| crystal | case | method | remark | result |
|---|---|---|---|---|
| V_O–2H complex near the Si$_{4}$O$_{5}$N$_{2}$/Si(001) interface | d$_{int}$ = 0.6 Å (in Si, from interface #2) | HISS | one site in one model; a nearby site is lower; a lower state of another sort isn't counted; the same calculation in HSE06 missed its lab check | defect level (+2/0) above E$_{V}$ of silicon 0.00 eV |
| C penetration into γ-TiAl through its Al-terminated (110) surface | indices of the four-atom cell, 1.5 C atoms/nm², from its most stable site on the surface to that up to 2.15 Å deep | RPBE + harmonic transition-state theory on rescaled rev-vdW-DF2 geometries and vibrations | not checked against measurements | log₁₀ rate constant (s⁻¹) at 200 °C -1.7; log₁₀ rate constant (s⁻¹) at 300 °C 0.9; log₁₀ rate constant (s⁻¹) at 400 °C 2.7 |
| amorphous In-Zn oxide (In:Zn = 1:3) | Zn atom (neighbours O at 1.94 and 1.99 Å; H at 1.59 and 1.74 Å; nearest metal Zn at 2.83 Å; 1.59 Å from the defect) at an O vacancy holding two H (charge 0; as two H on metals; the missing O was bonded to 4 Zn; nearest metals Zn at 1.7 Å, Zn at 2.0 Å, Zn at 2.5 Å, Zn at 3.1 Å and Zn at 3.4 Å) | HSE06 ΔSCF on r²SCAN geometries | not checked against measurements; a learned potential made the glass; includes a lasting rearrangement of the glass | Zn 2p chemical shift in binding energy, referenced to the average of all Zn sites in the defect-free film 0.16 eV |
| an adatom of Cl on free-standing monolayer SnO | - | dielectric-dependent range-separated hybrid r²SCAN | such values missed their lab check | transition level ε(+1/-1) measured from the VBM 2.48 eV; transition level ε(+1/-1) measured down from the CBM 3.14 eV; vacuum-referenced (+1/-1) charge transition level -4.58 eV |
| solid phase of MnSn(CO)$_{5}$Cl$_{3}$ | molecular crystal, space group P21/c, Z = 8 in the primitive cell | rev-vdW-DF2 | - | dens. 2.371 g/cm^3; unique-axis lattice constant 13.110 Å; lowest zone-centre optical phonon wavenumber 20 1/cm |
| a-Ga-Zn-O (cation ratio Ga:Zn = 5:1) | hydroxyl's O at interstitial H (charge +1) | r²SCAN with half a core hole | such values missed their lab check; a learned potential made the glass; some sites include a lasting rearrangement of the glass | onset energy E$_{onset}$ of the O K absorption edge at 0.25 Mb (average of 33 site values, 1 eV broadening, calibrated against the measured ZnO peak) 534.34 eV; O K-edge onset (σ = 0.25 Mb, 1 eV broadening, calibrated to expt. ZnO peak, min. of 33 sites) 533.44 eV; highest site-resolved O K-edge NEXAFS onset (33 sites, threshold of 0.25 Mb, spectra broadened by 1 eV and calibrated to the experimental peak of ZnO) 535.28 eV; 1σ width of the distribution of O K-edge absorption onset energies over 33 sites 0.42 eV; O K-edge onset for O bonded to 2 Ga (σ = 0.25 Mb, 1 eV broadening, calibrated to expt. ZnO peak, avg. of 24 sites) 534.44 eV; O K-edge XANES onset at 0.25 Mb (mean of the 3 sites with 2 Ga and 1 Zn nearest neighbours, broadened by 1 eV, energy scale aligned to the measured ZnO peak) 533.98 eV |
| amorphous InGaZnO_x (In/Ga/Zn molar ratio 5/1/3) | O atom (of a hydroxyl; neighbours Zn at 2.20 Å (which has 5 O), In at 2.25 Å (6 O), In at 2.32 Å (5 O), In at 2.46 Å (6 O); H at 0.975 Å; 0.98 Å from the defect) at interstitial H (charge +1; as a hydroxyl; nearest metals Zn at 2.6 Å, In at 2.6 Å, In at 2.7 Å, In at 2.7 Å and In at 2.8 Å) | HSE06 on r²SCAN geometries | such values missed their lab check; a learned potential made the glass | ¹⁷O C_Q -5.58 MHz; η$_{Q}$ 0.25 |
| non-crystalline Y$_{2}$Si$_{2}$O$_{7}$ | reaction Y-O + NH3 → Y-NH2 + H-O of one molecule with one Y-O bond, at the bond with the lowest TS energy found | r²SCAN+rVV10 | barely checked against measurements; a learned potential made the glass; probably about 0.2 eV too low, to judge by coupled cluster on molecules; the search is unsure in glasses with a metal; the attacked bond doesn't fully break | E$_{a}$ (from the molecule's lowest state next to the bond) 0.72 eV |